DFT results

* reaction Ru(C6H6)(chd)(g) + 1/2 O2(g) → Ru(s) + 2 C6H6(g) + H2O(g), chd: 1,3-cyclohexadiene: optB88-vdW//rev-vdW-DF2 (remark: this method missed its lab check, putting depositions too far uphill) reaction energy (electronic) -3.56 eV, reaction Gibbs energy at 200 °C with all gaseous species at partial pressures of 1 bar -4.65 eV, reaction Gibbs energy at 300 °C with all gaseous species at partial pressures of 1 bar -4.87 eV, reaction Gibbs energy at 400 °C with all gaseous species at partial pressures of 1 bar -5.09 eV
* In2O3 with an amorphous structure, O atom (bonded to 3 In at 2.04 to 2.15 Å), quenched, defect-free, sample ID 2: LAK on r²SCAN geometries (remark: such values missed their lab check; a learned potential made the glass) ¹⁷O NMR quadrupolar coupling parameter C_Q 4.60 MHz